Hf4GeSi (P4/mcc), (101) surface, 4.1 Å film
functional: hybrid DFT (HSE06)
electronic density of states near the Fermi level (within about 0.2 eV): 0.700 states/eV per atom

Zr2TaSiC4 (P3m1, trigonal), (11-20) face, 5.1 Å thin film
functional: DFT (PBEsol)
remark: doubtful: this method may have relaxed the cell to another structure than the given one
electronic density of states near the Fermi level (within about 0.2 eV): 0.359 states/eV per atom